## slab model of the orthorhombic Pca21 Hf0.5Zr0.5O2 (011) surface (free-standing, 8 cation layers), c as the polar axis, Hf layers alternating with Zr layers, each surface carrying 3 adsorbed NH3 per 37 Å²
PBEsol on r2SCAN+rVV10 geometries results
remark: not checked against measurements; includes the effect of the field from its faces' net charge
slab energy in excess of the bulk crystal and free NH3 at 0 K, divided by the total area of both surfaces: 0.404 J m⁻²
total energy referenced to the bulk monoclinic (P21/c) crystal and isolated NH3 molecules at T = 0 K: 173.3 meV per cation

## a free-standing (100) film of 3 cation layers cut from tetragonal (P42/nmc) ZrO2, indexed on a 3.6 × 3.6 × 5.2 Å cell, bare
PBEsol on r2SCAN+rVV10 geometries results
remark: not checked against measurements; the film left that phase as it relaxed, and what it became depends on the search
slab energy in excess of the bulk crystal divided by the total area of both surfaces: 1.296 J m⁻²
ΔE vs. bulk monoclinic (P21/c): 1087.3 meV per cation
abs(E_vac(top face) − E_vac(bottom face)): 0.08 eV

## slab model of the orthorhombic Pca21 HfO2 (111) surface (free-standing, 5 cation layers), polar axis [001], Cl-substituted surfaces, 1 O per 45 Å² on each face exchanged for 2 Cl apiece
LDA on r2SCAN+rVV10 geometries results
remark: not checked against measurements; includes the effect of the field from its faces' net charge
excess energy normalised to surface area, averaged over both sides, taking the crystal and free HCl and H2O at 0 K as zero: 0.989 J m⁻²
excess energy over the bulk monoclinic (P21/c) polymorph and free HCl and H2O molecules at 0 K: 325.7 meV per cation
oxygen-to-chlorine substitution energy of the bare film per O replaced by 2 Cl (reactant HCl, byproduct H2O, negative if favorable): -1.907 eV